Within EAM (force field), TiTa2Mo [Pm-3m, no. 221] is found to have a volume per atom of 17.3 A^3/atom.